Simulation summary

We ran r2SCAN on FeCo₄Al (C2/m, No. 12) and found that its modulus of elasticity in shear is 102 GPa and its E-modulus is 258 GPa.